Computed values

When triclinic HfSe₈Zr₃ in P1, No. 1 is calculated with rev-vdW-DF2 (remark: doubtful: it includes the strain energy of another functional's geometry), the excess enthalpy over a mechanical mixture of Pca21 ZrSe₂ and Pca21 HfSe₂ is -0.088 meV atom⁻¹.